Computed values

InGa2Al3Sb6 [Cm, no. 8] was studied in DFT (PBEsol), where its lattice parameter a equals 7.594 Å, its unit-cell parameter b equals 13.18 Å, its unit cell dimension c equals 7.599 Å, its calculated density equals 4.936 g/cm^3, its avg. NN distance rNN equals 2.668 Å and its mean In–neighbor distance (4 nearest neighbors) equals 2.794 Å.

As measured, TiSi (Pnma) has a formation enthalpy of -39.2 kcal/mol (298 K). Within WC, TiSi [P63/mmc, no. 194] (remark: doubtful: it includes the strain energy of another functional's geometry) is found to have a formation enthalpy of -0.41 eV per atom.